DFT results

Compound, Symmetry, System, Theory, Result
Au1 Cs3 Se2, "R3̄c, #167", -, r2SCAN+rVV10, main component Vzz of the EFG tensor at Au -53.8 ×10²¹ V/m²; ηQ(Au) 0.00
Li₂C₂N₈·2H₂O, "P1̄, #2", evaluated at temperature T = 300 K, r2SCAN+rVV10, lattice thermal conductivity along the a axis 8.0 W m-1 K-1; lattice thermal conductivity along the b axis 10 W m-1 K-1; c-axis lattice thermal conductivity 5.3 W m-1 K-1